{"formula": "Li2TeF6", "sg": "P-31m", "xc": "AFQMC", "E_coh per atom [eV per atom]": 3.744}
{"formula": "half-Heusler HfPtGe", "sg": "F-43m", "case": "+2.4% uniaxial strain along [001]", "xc": "optB88-vdW", "mean atomic volume [Å³/atom]": 19.8}